When the surface reaction H2O(ads) + O(ads) → 2 OH(ads) on Pt(111) is calculated with r²SCAN+rVV10//rev-vdW-DF2 (remark: not checked against measurements), the reaction energy (each species adsorbed separately) is 0.60 eV.
We ran CCSD(T)//ωB97X-D3(BJ) on the reaction CF3OCHF2(g) + e⁻ → CF3O(g) + CHF2⁻(g) (parent molecule: difluoromethyl trifluoromethyl ether) (remark: not checked against measurements) and found that its thermochemical threshold energy at 0 K is 3.84 eV.
When Cu on Si's site in zinc-blende SiGe [F-43m] (an ordered alloy, charge -2, spin 1/2, about Cs symmetry, nucleus: Cu with 4 Ge at 2.32 to 2.36 Å, part of the defect, 2.36 Å from the atom with the most spin) is calculated with r²SCAN on HSE06 geometries (remark: transition-metal guests' couplings missed their lab check; the orbital term is left out, and may be large), the axial ⁶³Cu hyperfine coupling b (A∥ = a + 2b) is 53.1 MHz.
When fluorinated monoclinic HfO2(001), with 7.6 bridging F per nm², after replacing 0.9 O per nm² by 2 F each (surface area of 1.05 nm² per cell) is calculated with r²SCAN+rVV10 (remark: a rebuilt layer, which a real surface needn't reach; from a provisional projection; the starting surface has a lower form), the mean ICOHP of the intact back bonds to F, O before the modification (surface Hf bonded to 1 F of the added atoms) is -4.36 eV and the mean ICOHP of the intact back bonds to F, O after the modification (surface Hf bonded to 1 F of the added atoms) is -4.43 eV.
We ran scalar-relativistic r²SCAN on the Ti + Ni system (two neutral atoms in free space) (interaction energy as a fraction of the bare internuclear repulsion, lowest state identified) (remark: not checked against measurements; r2SCAN's free Ti atom has a configuration that isn't the lowest in CCSD(T)) and found that its screening function (0.8 Å apart) is 0.0154, its screening function (0.9 Å apart) is 0.0103, its screening function (1 Å apart) is 0.00675, its screening function (1.1 Å apart) is 0.00425, its screening function (1.2 Å apart) is 0.00255 and its screening function (1.3 Å apart) is 0.00142.
We ran harmonic transition-state theory on r²SCAN+rVV10//rev-vdW-DF2 on the reaction Zn(dmap)* → Zn* + dmap* on Cu(111) (dmap: 1-dimethylamino-2-propoxide) (remark: the same calculation in rev-vdW-DF2 missed its lab check on barriers) and found that its log10 of the forward rate constant in s⁻¹ (200 °C) is 4.7, its log10 of the forward rate constant in s⁻¹ (300 °C) is 6.1, its log10 of the forward rate constant in s⁻¹ (400 °C) is 7.1 and its log10 of the backward rate constant in s⁻¹ (300 °C, per site at unit coverages) is 8.7.
We ran r²SCAN+rVV10 on a Si dangling bond (two Si and one O back bonds) near the interface of La-doped HfO2/SiO2/Si(001) (0.4 Å into the Si from interface 4, the lower (001) face of Si against SiO2, total charge 0, reaction: Si• + H2 → Si-H + H) (remark: one path at one site in one model; the released atom ends up bonded, not free; the same calculation in HSE06 missed its lab check) and found that its energy of the initial state relative to the neutral dangling bond alone and H2 in the gas is -0.13 eV, its energy of the transition state relative to the neutral dangling bond alone and H2 in the gas is 0.90 eV, its energy of the final state relative to the neutral dangling bond alone and H2 in the gas is -0.64 eV and its reaction energy from separated reactants to separated products is 0.99 eV.
We ran transition-state theory on r²SCAN+rVV10 on the reaction Ru(tmm)(CO)3 → Ru(tmm)(CO)2* + CO (Ru(tmm)(CO)3 = tricarbonyl(trimethylenemethane)ruthenium) at a full inhibitor layer of tris(dimethylamino)(methyl)silane (bound by SiMe(NMe2)3 + H* → SiC5H15N2* + C2H7N; 1.4 per nm²) on non-crystalline SiO2 with 4.1 surface OH groups per square nanometer (in-plane cell area 1.45 nm², pressure of the gas 10 Pa) (remark: not checked against measurements; one patch of a glass that a learned potential made; the slab has a lower form; with estimated vibrations) and found that its log10 of the net rate per site in s⁻¹, ignoring competing reactions (150 °C) is -17.2, its log10 of the net rate per site in s⁻¹, ignoring competing reactions (250 °C) is -14.2 and its log10 of the net rate per site in s⁻¹, ignoring competing reactions (350 °C) is -12.2.
When Mo(cyclo[C(CH2CH2)CHCHCHCH])(EtCp) adsorbed on Mo(110) is calculated with RPBE//rev-vdW-DF2 (remark: the same calculation in rev-vdW-DF2 missed its lab check), the formation energy (against Mo(s), CH4(g) and H2(g)) is 15.65 eV.
When inward migration of hydrogen at the Ni/Si-terminated (111) surface of NiSi (axes b < a < c, 1.3 H atoms/nm², from its most stable site on the surface to that up to 2.15 Å deep, no tunneling) is calculated with BEEF-vdW + harmonic transition-state theory on rescaled rev-vdW-DF2 geometries and vibrations (remark: not checked against measurements; a lower route may have been missed), the log10 of the rate constant in s⁻¹ (200 °C) is -2.1, the log10 of the rate constant in s⁻¹ (300 °C) is 0.6 and the log10 of the rate constant in s⁻¹ (400 °C) is 2.5.
When the reaction SiCl2F(a) → SiCl2(a) + F(a) on RhSi(011) in the MnP structure with Si termination (axes b < a < c) is calculated with optB88-vdW//rev-vdW-DF2 (remark: the same calculation in rev-vdW-DF2 missed its lab check), the activation barrier from the adsorbed reactant is 0.32 eV.
When InCd3 [#221] is calculated with GGA-PBEsol (remark: the lattice has imaginary phonons at 295 K in one or more functionals), the lattice constant a is 4.450 Å.
We ran HSE06 ΔSCF on r²SCAN+rVV10 geometries on a surface Zr atom (bonded to 6 O, and to O of the adsorbate; 1.3 Å below the adsorbate-free surface's top heavy atom) beside intact adsorbed EtOH on pristine monoclinic ZrO2(-111) (areal coverage of 0.75 per square nanometer) (remark: its lab check passed, but had no case like this; less sure for a transition metal in a compound) and found that its core-level Zr 3d5/2 binding-energy shift (relative to the substrate's own line) is 0.07 eV.
We ran r²SCAN+rVV10 on a 180° wall with an (110) wall plane in the polar o-phase (Pca2_1) of Hf0.5Zr0.5O2 (a twin that exchanges a and b, by the operation (b,-a,-c), cations ordered in planes that alternate along c) (remark: not checked against measurements) and found that its calculated band gap (of a single domain, on the supercell's k-mesh) is 4.52 eV, its calculated band gap (with the walls, on the supercell's k-mesh) is 4.27 eV, its valence band edge relative to a single domain's is 0.08 eV and its conduction band edge relative to a single domain's is -0.17 eV.
When the aqueous cleavage of the Si-O bond of Si(CH=CH2)(OH)2-OSiH3 (a cluster model of a low-k film or a silane's monolayer) by water (helped by H3PO4) (3 extra explicit H2O, [etchant] = 1 M, associative pathway) is calculated with LC-ωPBE-D3(BJ)/SMD//B3LYP-D4 (remark: this method missed its lab check), the Gibbs energy of the reactant complex relative to the separated reactants (25 °C) is 11.1 kJ/mol, the Gibbs energy of the first transition state relative to the separated reactants (Si-O forms, 25 °C) is 71.8 kJ/mol, the Gibbs energy of the first intermediate relative to the separated reactants (adduct, 25 °C) is 63.4 kJ/mol, the Gibbs energy of the second intermediate relative to the separated reactants (adduct, 25 °C) is 82.1 kJ/mol, the Gibbs energy of the third transition state relative to the separated reactants (Si-O breaks and H transfer, 25 °C) is 84.6 kJ/mol and the Gibbs energy of the product complex relative to the separated reactants (25 °C) is 42.6 kJ/mol.
We ran RPBE//rev-vdW-DF2 on the reaction Ru(EtCp)(dmpd)* + O* → Ru(cyclo[C(CHCH3)CHCHCHCH])(dmpd)* + OH* on Ru(0001) precovered with 7.5 O per nm² (1.59 nm² cell, dmpd: 2,4-dimethylpentadienyl) (remark: the barrier may be too high, as the path starts above the reactants' lowest state) and found that its activation barrier from the separately adsorbed reactants is 0.85 eV.
When an O atom (bonded to 1 In, 1 Ga and 2 Zn; 3.22 Å from the defect) at an O vacancy (charge 0; the missing O was bonded to 1 In and 2 Zn; nearest metals Zn at 1.7 Å, Zn at 1.7 Å, In at 2.5 Å, Ga at 3.6 Å and Zn at 3.6 Å) in amorphous InGaZnO4 (cooled at 270 K/ps) is calculated with r²SCAN (remark: not checked against measurements; a learned potential made the glass; with the core hole its sign may differ), the initial-state O 1s binding-energy shift (relative to its element's mean in the defect-free film) is 0.39 eV and the initial-state O 1s binding-energy shift (relative to the same atom without the defect) is 0.06 eV.
When the splitting of the silicon–nitrogen bond of Si(NH2)2-NH in the Si(NH2)2NH(SiH2NH) ring, a molecular model of silicon nitride, through H3O⁺-mediated acid hydrolysis in water (3 extra explicit H2O, [etchant] = 1 M, associative pathway) is calculated with r²SCAN-D4/SMD//B3LYP-D4 (remark: this method missed its lab check), the Gibbs energy of the fourth intermediate relative to the separated reactants (adduct, 25 °C) is -103.1 kJ/mol, the Gibbs energy of the fifth transition state relative to the separated reactants (Si-N breaks, 25 °C) is -98.9 kJ/mol and the Gibbs energy of the product complex relative to the separated reactants (25 °C) is -174.3 kJ/mol.
When the aqueous oxidation of the Si-Ge bond of SiF3-GeH3 (a cluster model of SiGe) by HO2⁻ (3 further explicit waters, etchant at 1 mol/L, multistep oxidation) is calculated with r²SCAN-D4/SMD//B3LYP-D4 (remark: this method missed its lab check; no saddle was found, so a constrained structure stands in for it), the Gibbs energy of the first transition state relative to the separated reactants (Si-O forms, 25 °C) is 18.4 kJ/mol.
When an O atom (bonded to 1 In, 1 Ga and 2 Zn; 3.21 Å from the defect) at interstitial H (charge -1; as H on metal; nearest metals Zn at 1.6 Å, Zn at 1.7 Å, Ga at 2.8 Å, Zn at 3.3 Å and Ga at 3.3 Å) in amorphous In-Ga-Zn oxide (In:Ga:Zn = 2:1:2) is calculated with r²SCAN (remark: not checked against measurements; a learned potential made the glass; usually not the lowest form at this charge; without the cell's charged background, about 0.2 eV higher per unit of positive charge; with the core hole its sign may differ), the initial-state O 1s binding-energy shift (relative to its element's mean in the defect-free film) is 1.00 eV and the initial-state O 1s binding-energy shift (relative to the same atom without the defect) is 0.16 eV.
We ran HSE06 ΔSCF on r²SCAN geometries on the hydrogen interstitial (H(i)) in germanium-I (at the measured lattice, charge -1, atom: Ge with 1 H at 1.66 Å and 4 Ge at 2.43 to 2.74 Å, 1.7 Å from the defect) (remark: such values missed their lab check; one k-point can split like atoms by about 0.3 eV) and found that its core-level Ge 2p binding-energy shift (relative to the perfect crystal) is -0.48 eV.
We ran LAK on r²SCAN geometries on a Zn atom (bonded to 5 O at 1.99 to 2.44 Å) in amorphous oxide with a metal composition of In:Ga:Zn = 2:2:1 (quenched sample no. 6, free of defects) (remark: such values missed their lab check; a learned potential made the glass) and found that its quadrupole coupling C_Q of ⁶⁷Zn is -16.9 MHz.
When an In atom (bonded to 5 O; to 6 O without the defect; 3.47 Å from the defect) at an O vacancy holding one H (charge +1; as H on metal; the missing O was bonded to 3 In and 1 Zn; nearest metals Zn at 1.9 Å, In at 2.2 Å, In at 2.3 Å, In at 2.7 Å and Zn at 3.6 Å) in amorphous In-Ga-Zn oxide (In:Ga:Zn = 1:1:2) is calculated with r²SCAN (remark: such values missed their lab check, which had only other elements; a learned potential made the glass; includes a lasting rearrangement of the glass), the quadrupole coupling C_Q of ¹¹⁵In is -325 MHz and the field-gradient asymmetry η is 0.23.
We ran r²SCAN+rVV10 on the reaction Zr(NMe2)2* + 2 F* → ZrF2(NMe2)2(g) at the added Zr atom (originally bonded to 6 F) on β-ZrF4(100) with one added ZrF4 unit (surface area of 1.54 nm² per cell) (remark: not checked against measurements; a state may be metastable) and found that its desorption energy of the etch product is 2.59 eV.